{"compound": "Sc2O2Te", "space_group": "I4/mmm", "method": "LAK", "volume [Å³/atom]": 16.8}
{"compound": "Nb2O10TaV", "space_group": "Amm2", "system": "+1% (100) biaxial strain", "method": "PET-OMat-S (machine-learned potential)", "energy relative to the unstrained cell [meV/atom]": 2.295, "mean in-plane stress, positive in tension [GPa]": 2.103}
{"compound": "ordered Ta0.75Nb0.25Co2", "space_group": "R3m", "system": "treated as non-magnetic", "method": "DFT-PBE", "lattice constant a [Å]": 4.750, "lattice constant c [Å]": 23.27, "density [g/cm³]": 12.13, "mean distance to the nearest neighbour [Å]": 2.501}
{"compound": "ordered Cd0.5Zn0.5O", "space_group": "P3m1", "method": "DFT-PBE", "bulk modulus [GPa]": 111}
{"compound": "cubic BaZrO3", "space_group": "Pm-3m", "system": "+4.5% biaxial strain in the (001) plane", "method": "GW (G₀W₀@PBE)", "calculated band gap [eV]": 4.15, "expt.": "unstrained BaZrO3 (cubic perovskite, Pm-3m): band gap = 5.3 eV"}
{"compound": "TiMoSe2Te2", "space_group": "P-6m2", "method": "LAK", "density of states within about 0.2 eV of the Fermi level [states/eV per atom]": 0.395}
{"compound": "Co3GeSi2Ti3", "space_group": "P-6", "system": "+2.4% strain applied along the [1-100] axis", "method": "DFT (LDA)", "density of states within about 0.2 eV of the Fermi level [states/eV per atom]": 0.857, "energy relative to the unstrained cell [meV/atom]": 5.364, "uniaxial stress, positive in tension [GPa]": 5.497}
{"compound": "LaLuAl2O6", "space_group": "R32", "method": "revPBE", "volume [Å³/atom]": 11.0}